First-principles data

When DyZrB4 (P6/mmm) is calculated with DFT-r2SCAN, the incompressibility is 205 GPa.
When monoclinic GaSbO4 (P21/c) is calculated with DFT-r2SCAN, the incompressibility is 205 GPa.
We ran DFT-r2SCAN on clinosafflorite (CoAs2) and found that its incompressibility is 142 GPa.
We ran DFT-r2SCAN on monoclinic YMgIn3SnN6 (P21) and found that its incompressibility is 132 GPa.
When monoclinic Te3Se4 (C2/c) is calculated with r²SCAN+rVV10, the incompressibility is 22 GPa.
We ran DFT-r2SCAN on Fe2Rh (I4/mmm) and found that its incompressibility is 201 GPa.
When tetragonal GdAu3O6 (I41/a) is calculated with DFT-r2SCAN, the incompressibility is 98 GPa.
We ran DFT-r2SCAN on hexagonal Zr2BeSiTe (P-6m2) and found that its incompressibility is 119 GPa.